Simulation summary

PBEsol predicts that Cd substituting for Ag (13-fold site) in Ag2Sn in P-62m (1 in 18) has a density of states within about 0.4 eV of the Fermi level of 0.315 states/eV per atom. r2SCAN+SOC predicts that the (010) surface of SrZn2F6 in C2/m (4.0 Å film) has an ionization potential of 8.04 eV. PBEsol predicts that a neutral missing nitrogen atom in ScZr$_{2}$InN in P4/mmm (cell size N$_{atoms}$ = 30) has a density of states within about 0.4 eV of the Fermi level of 0.688 states/eV per atom. LDA gives the (001) surface of Pb8Te in I4/mmm (7.5 Å film) (remark: doubtful: it includes the strain energy of another functional's geometry) a surface energy of 0.49 J/m2. HSE06 gives the (110) surface plane of Mg$_{2}$SSe in I-42d (slab thickness = 8.2 Å) a theoretical band gap of 3.91 eV. r²SCAN predicts that Ag2GeS3 in Cc has a formation energy of -0.30 eV/atom. As measured, Ag2GeS3 (Cmc21) has a formation enthalpy of -198 kJ/mol (298 K, EMF). WC gives the (010) surface of Mg4La2PtPd in Amm2 (10.7 Å film) a work function of 2.63 eV. optB88-vdW predicts that the (010) surface plane of LaY$_{5}$As$_{6}$ in C2/m (slab thickness = 6.2 Å) has a density of states within about 0.2 eV of the Fermi level of 0.497 states/eV per atom. r2SCAN-L predicts that the (001) surface plane of ZrMoGe in Pnma (slab thickness = 16.6 Å) has a density of states within about 0.2 eV of the Fermi level of 0.579 states/eV per atom. r²SCAN gives the (100) surface plane of ScFeC$_{2}$ in P4/nmm (slab thickness = 8.3 Å) a surface energy of 1.94 J/m2. HISS predicts that the (110) surface plane of SrReF$_{6}$ in Fm-3m (slab thickness = 9.2 Å) has a largest spin moment on one atom of 1.813 μB. HSEsol predicts that an indium atom occupying a tin lattice site in Zr$_{5}$BSn$_{3}$ in P6$_{3}$/mcm (1 in every 12 substituted) has a density of states within about 0.4 eV of the Fermi level of 0.513 states/eV per atom.